Simulation summary

Task: estimate the transition-state theory on rev-vdW-DF2//r2SCAN+rVV10 (no better than guessing on published processes) result for the initial uptake of MoCl5 after the inhibitor pyridine (100 Pa; a full layer wherever it stays) on clean molybdenum (110) versus OH-terminated amorphous HfO2 (6.7 OH/nm²) (precursor partial pressure 10 Pa) (remark: this method missed its lab check on sticking probabilities; first steps on ideal surfaces, not a film's selectivity; one patch of a glass that a learned potential made; this approach missed its lab check on selectivity; uptake on HfO2 may be too high; uptake on Mo(110) may be too high).
Answer: log10(R_Mo(110)/R_HfO2) for uptake at 250 °C 0.0